Calculated properties

crystal & system & method & remark & quadrupole coupling C_Q of ¹⁷O [MHz] \\
\hline
amorphous InGaZnO4 of low density (5.53 g/cm³) & O atom (bonded to 1 In and 2 Zn at 1.87 to 2.08 Å), defect-free, quenched sample 8 & LAK on r2SCAN geometries & such values missed their lab check; a learned potential made the glass & 3.99 \\